[r²SCAN+rVV10 with HSE06 band edges] Ni(001)/rock salt-type NaF(001) interface: electron barrier = 3.42 eV
[r²SCAN+rVV10 with HSE06 band edges] C2/m TaAs2(100) contact on Fm-3m SrF2(111) (remark: this method failed a lab check: a barrier's change between two metals on one substrate): electron barrier = 2.96 eV, hole barrier = 6.11 eV
[r²SCAN+rVV10 with HSE06 band edges] Re(0001)/ML SnS contact (remark: the sheet didn't stay whole; this method failed a lab check: a barrier's change between two contacts, against spectra): electron barrier = 1.08 eV, hole barrier = 1.06 eV
[r²SCAN+rVV10 with HSE06 band edges] Fm-3m Au(110) on Pnma YScO3(001) (remark: this method failed a lab check: a barrier's change between two metals on one substrate): electron barrier = 4.25 eV, hole barrier = 2.06 eV
[r²SCAN+rVV10 with HSE06 band edges] Aem2 Ta3S2(010) contact on Pnma SrTa2O6(100) (remark: this method failed a lab check: a barrier's change between two metals on one substrate): electron barrier = 1.21 eV, hole barrier = 3.59 eV
[r²SCAN+rVV10 with HSE06 band edges] Pnma CoB(001) on P63mc CdS(10-10) (remark: this method failed a lab check: a barrier's change between two metals on one substrate): electron barrier = 0.423 eV, hole barrier = 1.77 eV
[r²SCAN+rVV10 with HSE06 band edges] Rh(111) on CaMoO4(001) (scheelite structure): electron barrier = 1.04 eV
[r²SCAN+rVV10 with HSE06 band edges] Ir(111) on InTaO4(010) (wolframite structure): electron barrier = 1.99 eV
[r²SCAN+rVV10 with HSE06 band edges] Fm-3m Pd(111) on R3m MoS2(0001) (remark: this method failed a lab check: a barrier's change between two metals on one substrate): electron barrier = 0.800 eV, hole barrier = 0.611 eV [expt.: Pd on MoS2: Schottky barrier for electrons 0.23 eV (3 nm thick flake, transistor transfer characteristics), Schottky barrier for holes 0.95 eV (3 nm thick flake, FET transfer characteristics)]
[r²SCAN+rVV10 with HSE06 band edges] P63/mmc Zn(0001) on R-3m KLaTe2(0001) (remark: this method failed a lab check: a barrier's change between two metals on one substrate): electron barrier = 2.02 eV, hole barrier = -0.0564 eV
[r²SCAN+rVV10 with HSE06 band edges] Fm-3m HfB12(111) contact on P63mc BeO(10-10) (remark: this method failed a lab check: a barrier's change between two metals on one substrate): electron barrier = 4.72 eV, hole barrier = 4.88 eV
[r²SCAN+rVV10 with HSE06 band edges] monolayer HfSe2 on VSe2 (remark: this method failed a lab check: a barrier's change between two contacts, against spectra): electron barrier = 0.455 eV, hole barrier = 0.681 eV